First-principles data

Formula	Space group	Method	Energy of mixing ΔE_mix (reference states: NbN and TaN, both in space group I41md) [meV per atom]
TaNb3N4	C2	rSCAN	-2.033